Calculated properties

According to r²SCAN, the Rb(Fr) defect in FrNa₂Cu₃P₂ [R3̄m, no. 166] (site fraction 1/4) has a lattice parameter a of 5.222 Å, a lattice parameter c of 23.44 Å, an average of the 18 shortest interatomic distances from the doping site of 3.904 Å and a change in cell volume per atom of -2.577 %.
At the HSE level, the neutral Fe(Si) defect (9-fold site) in Zr₂FeSi₂ [C2/m, no. 12] (periodic cell with 30 atoms) shows a near-Fermi-level density of states (DOS, window half-width ≈ 0.4 eV) of 0.370 states/eV per atom, an electron spin polarization in an energy window around EF of -3.98 %, a net spin magnetisation per cell of 15.2 μ_B and a largest atomic spin magnetic moment of 2.944 μ_B.